{"compound": "indium gallium arsenide (In2GaAs3)", "space_group": "P21", "system": "neutral interstitial As, 24-atom cell, from the pure elements", "method": "PET-OMat-S+D3(BJ) (machine-learned potential)", "formation energy [eV]": 2.07}
{"compound": "ruthenium platinum palladium silicide (Ru3PtPd2Si3)", "space_group": "Pm", "system": "neutral Si-on-Pd antisite defect (3-fold site), 36-atom cell, from the pure elements", "method": "OFR2", "remark": "doubtful: it includes the strain energy of another functional's geometry", "formation energy [eV]": -0.14}
{"compound": "CoPt4 intermetallic", "space_group": "I4/mmm", "system": "neutral Pt-on-Co antisite defect, 25-atom cell, Co-rich", "method": "PET-OMat-S (machine-learned potential)", "formation energy [eV]": 0.42}
{"compound": "ordered Sr0.5Ca0.5Ga2", "space_group": "F-43m", "system": "neutral Sr-on-Ca antisite defect, 48-atom cell, from the pure elements", "method": "SevenNet-0 (machine-learned potential)", "formation energy [eV]": 0.08}
{"compound": "palladium tantalum telluride (PdTa2Te6)", "space_group": "C2/m", "system": "neutral Ta-site vacancy, 27-atom cell, from the pure elements", "method": "rVV10", "formation energy [eV]": 2.46}
{"compound": "NbV2C2", "space_group": "R-3m", "system": "neutral C vacancy, 35-atom cell, from the pure elements", "method": "r2SCAN+SOC", "remark": "doubtful: it includes the strain energy of another functional's geometry", "formation energy [eV]": 1.67}
{"compound": "lanthanum manganese fluoride (LaMnF5)", "space_group": "C2/c", "system": "neutral F-site vacancy (next to 1 Mn), 28-atom cell, from the pure elements", "method": "HSE06 hybrid DFT", "remark": "not the ground state", "formation energy [eV]": 6.33}
{"compound": "molybdenum manganese boride (MoMn2B4)", "space_group": "Immm", "system": "neutral B-site vacancy (3-fold site), 35-atom cell, from the pure elements", "method": "r2SCAN meta-GGA", "formation energy [eV]": 0.26}
{"compound": "YRhPtSi2", "space_group": "I-4m2", "system": "neutral Si vacancy, 25-atom cell, from the pure elements", "method": "r2SCAN+D3(BJ)", "formation energy [eV]": 2.60}
{"compound": "calcium zinc silicide (Ca2Zn6Si3)", "space_group": "P31m", "system": "neutral Zn-on-Ca antisite defect, 33-atom cell, from the pure elements", "method": "HSE06 hybrid DFT", "remark": "doubtful: it includes the strain energy of another functional's geometry", "formation energy [eV]": 3.13}
{"compound": "Ca2Pt4Al3Si", "space_group": "P-4m2", "system": "neutral Ca-on-Pt antisite (site 1 of 3), 30-atom cell, from the pure elements", "method": "TM", "remark": "doubtful: it includes the strain energy of another functional's geometry", "formation energy [eV]": 2.87}
{"compound": "FeCoAl12", "space_group": "Amm2", "system": "neutral Al vacancy (next to 9 Al and 2 Co), 28-atom cell, from the pure elements", "method": "r2SCAN meta-GGA", "formation energy [eV]": 0.74}
{"compound": "Y2CoZn intermetallic", "space_group": "Fm-3m", "system": "neutral Zn-on-Y antisite defect, 32-atom cell, from the pure elements", "method": "PET-OMat-S (machine-learned potential)", "formation energy [eV]": 1.08}
{"compound": "zinc hafnium tin oxide (Zn4HfSnO8)", "space_group": "P2/m", "system": "neutral H at an interstitial site, 28-atom cell, from the pure elements", "method": "MS-PBEl", "remark": "doubtful: it includes the strain energy of another functional's geometry", "formation energy [eV]": 0.86}
{"compound": "Ti9NbZn2 intermetallic", "space_group": "P4/mmm", "system": "neutral Ti-site vacancy (site 2 of 4), 24-atom cell, from the pure elements", "method": "DFT (PBEsol)", "formation energy [eV]": 2.14}
{"compound": "Ti6N2O", "space_group": "P-31m", "system": "neutral interstitial Ti, 27-atom cell, from the pure elements", "method": "optB86b-vdW", "remark": "doubtful: it includes the strain energy of another functional's geometry", "formation energy [eV]": 4.79}